First-principles data

Task: estimate the GW (G0W0 from PBEsol) result for Nowotny–Juza lithium zinc phosphide (-0.5% uniaxial strain along [001]).
Answer: calculated min. direct gap 2.373 eV

Task: estimate the HSE06@PBE result for AlBN2 in Cm (-1% biaxial strain in the (001) plane).
Answer: calculated min. direct gap 4.796 eV